Computed values

r2SCAN gives LiCd2GaO4 in I-42m (remark: without LO-TO splitting) a highest zone-center phonon frequency of 634 cm⁻¹.
r2SCAN gives YLu3S8 in P1 (remark: without LO-TO splitting) a highest zone-center phonon frequency of 522 cm⁻¹.
r2SCAN+D3(BJ) predicts that HfSn3S3Se5 in P3m1 (uniaxial [11-20] strain of +1.5%) (remark: without LO-TO splitting) has a highest zone-center phonon frequency of 325 cm⁻¹.
r2SCAN gives Pb4CGe3 in Amm2 (remark: without LO-TO splitting) a highest zone-center phonon frequency of 722 cm⁻¹.
PET-OMat-S (machine-learned potential) gives Ca4InGa5Si2 in Imm2 (remark: without LO-TO splitting) a highest zone-center phonon frequency of 287 cm⁻¹.
SG4 gives ScZr2MgN in P4/mmm (using the ScZr2ZnN cell parameters) (remark: without LO-TO splitting) a highest zone-center phonon frequency of 605 cm⁻¹.
r2SCAN predicts that Ca2SnGeSe4 in P2/m ((001) in-plane biaxial strain of -1.5%) (remark: without LO-TO splitting) has a highest zone-center phonon frequency of 225 cm⁻¹.
PBEsol predicts that FeNi2Te4 in C2/m (remark: without LO-TO splitting) has a highest zone-center phonon frequency of 213 cm⁻¹.
PBEsol gives NbZrTa2Si2 in I4mm (remark: without LO-TO splitting) a highest zone-center phonon frequency of 398 cm⁻¹.
PBEsol gives Be2Zn3Se5 in R3m (remark: without LO-TO splitting) a highest zone-center phonon frequency of 539 cm⁻¹.
HSE06 gives Ti4Ga3Hg in I4/mmm (remark: without LO-TO splitting) a highest zone-center phonon frequency of 306 cm⁻¹.
r2SCAN gives In2GaN3 in P-3m1 (at 5 GPa) (remark: without LO-TO splitting) a highest zone-center phonon frequency of 606 cm⁻¹.
rVV10 gives W2S3Te in P3m1 (uniaxial [11-20] strain of -2%) (remark: without LO-TO splitting) a highest zone-center phonon frequency of 404 cm⁻¹.
r2SCAN predicts that RbCu3Se2 in P-3m1 (remark: without LO-TO splitting) has a highest zone-center phonon frequency of 339 cm⁻¹.
PET-OMat-S (machine-learned potential) gives LaMo5 in P4/mmm (remark: without LO-TO splitting) a highest zone-center phonon frequency of 243 cm⁻¹.
MACE-MPA-0 (machine-learned potential) predicts that Ti2RhC in P63/mmc (remark: without LO-TO splitting) has a highest zone-center phonon frequency of 512 cm⁻¹.
r2SCAN+D3(BJ) predicts that Sc3AsS2Se4 in Cm ([010] axis strained by +2.25%, remaining dimensions unchanged) (remark: without LO-TO splitting) has a highest zone-center phonon frequency of 322 cm⁻¹.
r2SCAN gives ScIrSi3 in I4mm (remark: without LO-TO splitting) a highest zone-center phonon frequency of 459 cm⁻¹.
MACE-MPA-0 (machine-learned potential) gives Lu2MnCo2 in Immm (remark: without LO-TO splitting) a highest zone-center phonon frequency of 208 cm⁻¹.
PBEsol gives PbZnS2 in R-3m (remark: without LO-TO splitting) a highest zone-center phonon frequency of 269 cm⁻¹.
rVV10 gives IBr in Cmcm (on the lattice of ICl) (remark: doubtful: it relaxed to a cell whose proportions differ from the given one's by over 8%; without LO-TO splitting) a highest zone-center phonon frequency of 185 cm⁻¹.
BEEF-vdW predicts that LiTiPdAl in F-43m (remark: without LO-TO splitting) has a highest zone-center phonon frequency of 473 cm⁻¹.
HSE06+D3 predicts that Li2HfI6 in R-3 (remark: without LO-TO splitting) has a highest zone-center phonon frequency of 238 cm⁻¹.
PBEsol predicts that BaPdCdGa in R3m (remark: without LO-TO splitting) has a highest zone-center phonon frequency of 173 cm⁻¹.